Computed values

1. single Mo adatom at a square-microfacet (A-type) step on the Zn(0001) surface: r2SCAN+rVV10 (remark: the adatom is metastable, as it's lower once it enters or rearranges the surface; the adatom is partly embedded, or the surface buckles under it; probably depends on the cell's size; functionals disagree on its spin) nearest-neighbour distance to Zn at the foot of the step 2.42 Å, Bader charge at the step's foot 0.26 e, absolute Hirshfeld spin moment at the foot of the step 1.06 Bohr magnetons